Calculated properties

At the DFT-HSE06 level, Br9Cs3Fe2 (P63/mmc, hexagonal) shows a calculated least direct gap of 2.54 eV. At the DFT-HSE06 level, olivine-type CaCoGeO4 shows a calculated least direct gap of 4.02 eV.